Calculated properties

| formula | case | functional | remark | result |
|---|---|---|---|---|
| aqueous cleavage of the Si-H bond of Si(CH3)3-H (a cluster model of hydrogen-rich SiC or SiCO) by F⁻ | plus 3 explicit H2O, etchant conc. 1 M, proceeding associatively | ωB97M-V/C-PCM//B3LYP-D4 | this method missed its lab check | complexation free energy at 25 °C (reactant complex minus separated reactants) 38.5 kJ/mol; free energy of the Si–F bond-forming transition state TS1 relative to the isolated reactants at 25 °C 100.2 kJ/mol; Gibbs free energy of the first intermediate (adduct) relative to the separated reactants at 25 °C 94.7 kJ/mol; relative free energy of TS2 at 25 °C (Si-H cleavage, separated reactants taken as zero) 104.3 kJ/mol; Gibbs free energy of the second intermediate (bond cleaved, new group on the central atom) relative to the separated reactants at 25 °C 82.3 kJ/mol; relative Gibbs energy of the third transition state (hydrogen transfer, 25 °C, separated reactants = 0) 87.4 kJ/mol |
| splitting of the silicon model compound SiH(SiH3)2-SiH3 at the Si-Si bond by the OH⁻ anion in water | plus 2 explicit H2O, etchant conc. 1 M, proceeding associatively | r2SCAN-D4/SMD//B3LYP-D4 | this method missed its lab check | complexation free energy at 25 °C (reactant complex minus separated reactants) 29.4 kJ/mol; free energy of the Si–O bond-forming transition state TS1 relative to the isolated reactants at 25 °C 40.9 kJ/mol; Gibbs free energy of the first intermediate (adduct) relative to the separated reactants at 25 °C 24.8 kJ/mol; Gibbs free energy of TS2 (Si–Si bond cleavage) relative to the separated reactants at 25 °C 52.2 kJ/mol; Gibbs free energy of the second intermediate (bond cleaved, new group on the central atom) relative to the separated reactants at 25 °C 38.3 kJ/mol; relative Gibbs energy of the third transition state (hydrogen transfer, 25 °C, separated reactants = 0) 30.8 kJ/mol |
| breaking of the Cd-S bond in a cluster model of CdS, Cd(OH)(H2O)2-SH, on reaction with OH⁻ in the aqueous phase | 1 M etchant, +3 explicit H2O, hydrolytic cleavage | ωB97M-V/C-PCM//B3LYP-D4 | this method missed its lab check; includes the metal's uptake of water; the metal may hold too few waters | complexation free energy at 25 °C (reactant complex minus separated reactants) -43.7 kJ/mol; ΔG(separated reactants → TS, 25 °C) for concerted Cd–O formation and Cd–S cleavage 24.4 kJ/mol; Gibbs free energy of the product complex relative to the separated reactants at 25 °C 20.0 kJ/mol |
| the aqueous cleavage of the Si-H bond of SiH2(CH3)-H (a cluster model of hydrogen-rich SiC or SiCO) by water | 3 further explicit waters, in pure water, direct path with no adduct | PBE0-D3(BJ)/SMD//B3LYP-D4 | this method missed its lab check | complexation free energy at 25 °C (reactant complex minus separated reactants) 16.0 kJ/mol; free energy barrier measured from the isolated reactants at 25 °C for forming Si–O and breaking Si–H with 4 H transfers 126.9 kJ/mol; Gibbs free energy of the product complex relative to the separated reactants at 25 °C -43.9 kJ/mol |
| silicon nitride wet-etch step in which aqueous HF with H3PO4 breaks the Si-N bond of the model cluster Si(NH2)2(OH)-N(SiH3)2 | microsolvated by 3 additional H2O, c(preassociated etchant) = 1 mol/L, associative path | r2SCAN-D4/SMD//B3LYP-D4 | this method missed its lab check | complexation free energy at 25 °C (reactant complex minus separated reactants) -11.7 kJ/mol; Gibbs free energy of the first intermediate (adduct) relative to the separated reactants at 25 °C -26.2 kJ/mol; Gibbs free energy of TS2 (2 H transfers) relative to the separated reactants at 25 °C -16.6 kJ/mol; ΔG(separated reactants → adduct Int2) at 25 °C -63.6 kJ/mol; G_rel of TS3 (forming Si···F bond, 2 H transfers, zero at separated reactants, 25 °C) -25.5 kJ/mol; Gibbs free energy change for forming the third intermediate (adduct) from the isolated reactants at 25 °C -100.0 kJ/mol |
| the aqueous cleavage of the Si-N bond of Si(NH2)2-NH in the ring Si(NH2)2NH(SiH2NH)3 (a cluster model of silicon nitride) by water | 3 further explicit waters, in pure water, associative path | ωB97M-V/C-PCM//B3LYP-D4 | this method missed its lab check | complexation free energy at 25 °C (reactant complex minus separated reactants) 18.7 kJ/mol; free energy of the Si–O bond-forming transition state TS1 relative to the isolated reactants at 25 °C 87.9 kJ/mol; Gibbs free energy of the first intermediate (adduct) relative to the separated reactants at 25 °C 7.6 kJ/mol; Gibbs free energy of the second transition state (H transfer) relative to the separated reactants at 25 °C 60.1 kJ/mol; ΔG(separated reactants → adduct Int2) at 25 °C 55.3 kJ/mol; Gibbs free energy change for forming the third intermediate (adduct) from the isolated reactants at 25 °C 38.6 kJ/mol |
| the aqueous cleavage of the Si-C bond of Si(OH)3-CH3 (a cluster model of a low-k organosilicate) by acid hydrolysis with H3O⁺ | no further explicit waters, etchant at 1 mol/L, direct path with no adduct | DLPNO-CCSD(T)/CBS//B3LYP-D4 plus ωB97M-V/SMD solvation | this method missed its lab check; a structure keeps a stray imaginary mode; with so few waters the separated reactants lie too high, so the etchant seems too reactive | complexation free energy at 25 °C (reactant complex minus separated reactants) -2.1 kJ/mol |
| In-As bond oxidation in an aqueous medium with H2O2 as the oxidizing agent (InAs represented by an In(OH)2(H2O)-AsH2 cluster) | 1 M etchant, +6 explicit H2O, multi-step oxidation | ωB97M-V/SMD//B3LYP-D4 | this method missed its lab check; includes the metal's uptake of water; the metal may hold too few waters | complexation free energy at 25 °C (reactant complex minus separated reactants) -25.7 kJ/mol; ΔG‡(TS1) relative to separated reactants (In–O formation + 2 H transfers, 25 °C) 14.7 kJ/mol; G_rel of the intermediate after coordination of a new non-water ligand to the metal and before bond cleavage (25 °C, reference: separated reactants) -16.3 kJ/mol; Gibbs free energy of the product complex relative to the separated reactants at 25 °C -288.2 kJ/mol |
| hydrolytic cleavage of the zirconium–oxygen bond of the ZrO2 model compound Zr(OH)3-OZr(OH)3 by H2O in an aqueous medium | 3 extra explicit H2O, pure water, hydrolysis reaction | LC-ωPBE-D3(BJ)/SMD//B3LYP-D4 | this method missed its lab check; includes the metal's uptake of water; the metal may hold too few waters; forms with a further bridge, which can be much lower, were left out | complexation free energy at 25 °C (reactant complex minus separated reactants) -84.5 kJ/mol; ΔG(separated reactants → TS) at 25 °C for Zr–O rupture -33.0 kJ/mol; Gibbs free energy of the product complex relative to the separated reactants at 25 °C -44.2 kJ/mol |
| Hf-O bond-breaking reaction in aqueous etching of Hf silicate by the F⁻ ion (cluster model Hf(OH)3-OSi(OH)3) | 3 added explicit waters, c(etchant) = 1 mol/L, via initial addition of the new group to the metal | r2SCAN-D4/SMD//B3LYP-D4 | this method missed its lab check; includes the metal's uptake of water; the metal may hold too few waters; forms with a further bridge, which can be much lower, were left out | complexation free energy at 25 °C (reactant complex minus separated reactants) -58.7 kJ/mol; free energy of the Hf–F bond-forming transition state TS1 relative to the isolated reactants at 25 °C -21.9 kJ/mol |
| germanium Ge-Ge bond oxidation (aqueous, oxidizer H2SO5, cluster model GeH(GeH3)2-GeH3) | 3 additional explicit water molecules, 1 M preassociated etchant, single-step oxidation | PBE0-D3(BJ)/SMD//B3LYP-D4 | this method missed its lab check | complexation free energy at 25 °C (reactant complex minus separated reactants) 27.6 kJ/mol; Gibbs free energy of activation from the separated reactants, 2 × Ge–O formed, Ge–Ge and O–O broken, T = 25 °C 116.1 kJ/mol; Gibbs free energy of the product complex relative to the separated reactants at 25 °C -339.8 kJ/mol |
| the aqueous cleavage of the Ge-O bond of Ge(OH)3-OGe(OH)3 (a cluster model of GeO2) by H3PO4 | 2 further explicit waters, etchant at 1 mol/L, associative path | PBE0-D3(BJ)/SMD//B3LYP-D4 | this method missed its lab check | complexation free energy at 25 °C (reactant complex minus separated reactants) -5.8 kJ/mol; free energy of the Ge–O bond-forming transition state TS1 relative to the isolated reactants at 25 °C 21.2 kJ/mol; Gibbs free energy of the first intermediate (adduct) relative to the separated reactants at 25 °C 12.8 kJ/mol; Gibbs free energy of the second transition state (H transfer) relative to the separated reactants at 25 °C 28.5 kJ/mol; ΔG(separated reactants → adduct Int2) at 25 °C 22.1 kJ/mol; relative Gibbs energy of TS3 (Ge-O scission, 25 °C, separated reactants = 0) 25.0 kJ/mol |
| aqueous etching of the Si–O linkage of the cluster Si(OH)3-OB(OH)2, modelling borosilicate glass, by two HF molecules | microsolvated by 3 additional H2O, c(preassociated etchant) = 1 mol/L, associative path | ωB97M-V/SMD//B3LYP-D4 | this method missed its lab check | complexation free energy at 25 °C (reactant complex minus separated reactants) 22.5 kJ/mol; ΔG‡(TS1) relative to separated reactants (Si–F formation + 3 H transfers, 25 °C) 58.3 kJ/mol; Gibbs free energy of the first intermediate (adduct) relative to the separated reactants at 25 °C 34.8 kJ/mol; ΔG(separated reactants → adduct Int2) at 25 °C 29.3 kJ/mol; relative Gibbs energy of TS3 (Si-O scission, 25 °C, separated reactants = 0) 36.1 kJ/mol; Gibbs free energy of the product complex relative to the separated reactants at 25 °C 8.2 kJ/mol |
| aqueous reaction in which a water molecule cleaves the B-O bond of B(OH)2-OSi(OH)3 (model cluster for borosilicate glass) | 1 extra explicit H2O, pure water, associative mechanism | ωB97M-V/C-PCM//B3LYP-D4 | this method missed its lab check | complexation free energy at 25 °C (reactant complex minus separated reactants) 10.2 kJ/mol; free energy of the B–O bond-forming transition state TS1 relative to the isolated reactants at 25 °C 39.9 kJ/mol; free energy ΔG of the reaction intermediate referenced to infinitely separated reactants (adduct, 25 °C) 39.1 kJ/mol; free energy of the second transition state (B–O bond breaking and 2 hydrogen transfers) with respect to the isolated reactants at 25 °C 85.8 kJ/mol; Gibbs free energy of the product complex relative to the separated reactants at 25 °C 17.0 kJ/mol |
| breaking of the Sc-O bond in a cluster model of Sc2O3, ScCl2(H2O)-OSc(OH)2(H2O), on reaction with OH⁻ in the aqueous phase | 1 M etchant, +3 explicit H2O, hydrolytic cleavage | PBE0-D3(BJ)/SMD//B3LYP-D4 | this method missed its lab check; includes the metal's uptake of water; the metal may hold too few waters; forms with a further bridge, which can be much lower, were left out | complexation free energy at 25 °C (reactant complex minus separated reactants) -106.1 kJ/mol; ΔG(separated reactants → TS) at 25 °C for Sc–O rupture -62.7 kJ/mol; Gibbs free energy of the product complex relative to the separated reactants at 25 °C -78.7 kJ/mol |
| B–O bond scission by HF(aq) in the B(OH)F-OSi(OH)3 cluster model of borosilicate glass | plus 3 explicit H2O, etchant conc. 1 M, proceeding associatively | ωB97M-V/SMD//B3LYP-D4 | this method missed its lab check | complexation free energy at 25 °C (reactant complex minus separated reactants) 14.6 kJ/mol; Gibbs free energy of the product complex relative to the separated reactants at 25 °C -10.2 kJ/mol |
| breaking of the Cd-Te bond in a cluster model of CdTe, Cd(OH)(H2O)2-TeH, on reaction with OH⁻ in the aqueous phase | 1 M etchant, +3 explicit H2O, hydrolytic cleavage | ωB97M-V/C-PCM//B3LYP-D4 | this method missed its lab check; a structure keeps a stray imaginary mode; includes the metal's uptake of water; the metal may hold too few waters | complexation free energy at 25 °C (reactant complex minus separated reactants) -45.6 kJ/mol; ΔG(separated reactants → TS) at 25 °C for Cd–Te rupture 23.1 kJ/mol; Gibbs free energy of the product complex relative to the separated reactants at 25 °C 18.9 kJ/mol |
| aqueous-phase scission of the zinc–sulfur bond in Zn(OH)(H2O)2-SH (a molecular model for ZnS) by HBr | 3 more waters included explicitly, 1 mol dm⁻³ etchant with its components already associated, proceeds directly with no adduct | ωB97M-V/SMD//B3LYP-D4 | this method missed its lab check; includes the metal's uptake of water; the metal may hold too few waters | complexation free energy at 25 °C (reactant complex minus separated reactants) -59.4 kJ/mol; ΔG(separated reactants → TS, 25 °C) for concerted Zn–Br formation and Zn–S cleavage -18.0 kJ/mol; Gibbs free energy of the product complex relative to the separated reactants at 25 °C -26.4 kJ/mol |
| two-HF pathway for Si–N cleavage of the silicon nitride model cluster Si(OH)2F-NHSiH3 in water | microsolvated by 3 additional H2O, c(preassociated etchant) = 1 mol/L, associative path | r2SCAN-D4/SMD//B3LYP-D4 | this method missed its lab check | complexation free energy at 25 °C (reactant complex minus separated reactants) 13.9 kJ/mol; free energy of the Si–F bond-forming transition state TS1 relative to the isolated reactants at 25 °C 38.0 kJ/mol; free energy ΔG of the reaction intermediate referenced to infinitely separated reactants (adduct, 25 °C) -16.4 kJ/mol; relative free energy of TS2 at 25 °C (Si-N cleavage, separated reactants taken as zero) -6.6 kJ/mol; Gibbs free energy of the product complex relative to the separated reactants at 25 °C -64.7 kJ/mol |
| In–O bond cleavage in InCl2(H2O)-OIn(OH)2(H2O) (a cluster model of In2O3) by H2O2 in aqueous solution with the reagent's O–O bond left intact | 3 added explicit waters, c(etchant) = 1 mol/L, via initial addition of the new group to the metal | LC-ωPBE-D3(BJ)/SMD//B3LYP-D4 | this method missed its lab check; includes the metal's uptake of water; the metal may hold too few waters; forms with a further bridge, which can be much lower, were left out | complexation free energy at 25 °C (reactant complex minus separated reactants) -35.5 kJ/mol; free energy of the In–O bond-forming transition state TS1 relative to the isolated reactants at 25 °C -19.2 kJ/mol; ΔG of the first intermediate (bond unbroken, new non-aqua ligand on the metal) vs. separated reactants at 25 °C -37.0 kJ/mol; ΔG of the second intermediate vs. separated reactants (bond intact, new ligand other than H2O on the metal, 25 °C) -33.9 kJ/mol; relative Gibbs energy of TS3 (In-O scission, 25 °C, separated reactants = 0) -1.1 kJ/mol; Gibbs free energy of the product complex relative to the separated reactants at 25 °C -15.8 kJ/mol |